DFT results

Within r2SCAN, TaNiIrZn (F-43m) is found to have a Re εr at 633 nm wavelength of 13 and an imaginary relative permittivity (2nk) at 633 nm of 22.
Within r2SCAN, Hf4AlC2Sb (P-6m2) is found to have a Re εr at 633 nm wavelength of -2.6 and an imaginary relative permittivity (2nk) at 633 nm of 16.
Within r2SCAN, YPd6Ge4 (P-6m2) is found to have a Re εr at 633 nm wavelength of 3.3 and an imaginary relative permittivity (2nk) at 633 nm of 18.
Ba2Pd2Sb (C2/c) was studied in r2SCAN+rVV10, where its Re εr at 633 nm wavelength equals 3.4 and its imaginary relative permittivity (2nk) at 633 nm equals 13.